At the DFT (r2SCAN) level, triclinic Cu2Au2Cs4TeSe2S in P1, triclinic shows a bulk modulus of 15 GPa.
According to SG4, a neutral silver vacancy in rhombohedral GaAgPd2Sc4 in R-3m, rhombohedral (32-atom supercell) has a density of states within about 0.4 eV of the Fermi level of 0.782 states/eV per atom.
According to DFT (r2SCAN), a (11-20)-oriented surface of hexagonal AuKCl2 in P63/mmc, hexagonal (5.0 Å thick layer) has a calculated smallest direct gap of 4.217 eV.
At the rev-vdW-DF2+U level, triclinic MnRbO2 in P-1, triclinic (remark: not the ground state) shows a largest spin moment on one atom of 3.840 μB.
At the DFT (r2SCAN) level, a (101) film of RhAu4 (about 10 Å thick ({531} on the underlying cubic axes), with Pt for the outermost Au) (remark: doubtful) shows a density of states within about 0.2 eV of the Fermi level of 0.919 states/eV per atom.
At the r²SCAN+D3(BJ) level, a (010)-oriented surface of monoclinic VNbO5 in P21/m, monoclinic (9.2 Å thick layer) shows an ionization potential of 6.84 eV.
At the optB88-vdW level, the (101) surface of TaNbC2 in I41/amd (8.0 Å film) shows a density of states within about 0.2 eV of the Fermi level of 0.369 states/eV per atom.
At the DFT (r2SCAN) level, In4P2AsSb in P3m1 shows a lattice constant a of 4.314 Å and a lattice constant c of 14.23 Å.
According to DFT (r2SCAN), cubic Cr5MgSe8 in F-43m, cubic has a density of 5.025 g/cm³, a mean distance to the nearest neighbour of 2.519 Å, a lattice constant a of 10.66 Å and a mean distance from Se to its 4 nearest neighbours of 2.542 Å.
According to PET-OMat-S (machine-learned potential), trigonal Ni2Co in P-3m1, trigonal has an elastic constant C44 of 83.12 GPa, a Poisson's ratio (Hill average) of 0.284, a longitudinal speed of sound in a polycrystal of 5.992 km/s, a transverse speed of sound in a polycrystal of 3.291 km/s and an elastic Debye temperature of 494.4 K.
At the PET-OMAD-S (machine-learned potential) level, Zr8Au in I4/mmm (remark: doubtful: it relaxed to a cell whose proportions differ from the given one's by over 8%) shows a volume of 21.2 Å³ per atom.
At the hybrid DFT (HSE06) level, a (100)-oriented surface of tetragonal RuNiLaBaO6 in I-4, tetragonal (8.3 Å thick layer) shows a surface energy of 1.07 J/m².
At the MS-B86bl level, trigonal Mo2NbTaC2 in P3m1, trigonal shows a density of states within about 0.4 eV of the Fermi level of 0.373 states/eV per atom.
According to r²SCAN+rVV10, substitutional phosphorus on the nitrogen site in tetragonal Li8N2Te in I41md, tetragonal (substitution level 1/8) has a substitution energy of -0.28 eV.
According to SCAN, neutral interstitial carbon in delafossite CoPdO2 (28-atom supercell) has a density of states within about 0.4 eV of the Fermi level of 0.184 states/eV per atom.
According to DFT (LDA), a two-dimensional crystal of monoclinic Ni2Se3S in C2/m, monoclinic (1L nanosheet) has a work function of 4.97 eV.
At the DFT-PBEsol level, substitutional selenium on the tellurium site (next to 3 Ge and 3 Sc) in a sheet of ScGeTe3 (substitution level 1/12) shows a substitution energy of -0.61 eV.
At the Stillinger-Weber (force field) level, tetragonal Cd5SSe4 in I-4m2, tetragonal shows a lowest optical phonon at the zone centre (negative if imaginary) of 55.79 cm⁻¹.
According to DFT (r2SCAN), a (110)-oriented surface of tetragonal CrNb2Ta2N5 in I4mm, tetragonal (4.3 Å thick layer) (remark: not the ground state) has a work function of 3.01 eV.
At the DFT (r2SCAN) level, a (110)-oriented surface of tetragonal Al2MoW in P4mm, tetragonal (6.8 Å thick layer) shows a density of states within about 0.2 eV of the Fermi level of 0.654 states/eV per atom.
At the DFT (LDA) level, a (11-20)-oriented surface of hexagonal AlCuTi in P-6m2, hexagonal (6.3 Å thick layer) (remark: doubtful: it includes the strain energy of another functional's geometry) shows a surface energy of 2.11 J/m².
According to hybrid DFT (HSE06), a (100)-oriented surface of tetragonal In2Pd in I4/mcm, tetragonal (6.5 Å thick layer) has a work function of 4.04 eV.
At the hybrid DFT (HSE06) level, a (110)-oriented surface of monoclinic CuScBaTe3 in P21/m, monoclinic (7.6 Å thick layer) shows an electron affinity of 2.79 eV.
According to MS1, a (100) film of KNa2VSe4 (about 11 Å thick (on the ordered crystal's own axes), with S for the outermost Se) has an electron affinity of 4.26 eV.